{"formula": "atomic O adsorbed on bare Nb(110)", "case": "coverage 0.81 per nm²", "xc": "rev-vdW-DF2", "length of the shortest adsorbate-to-surface O-Nb bond [Å]": 2.04}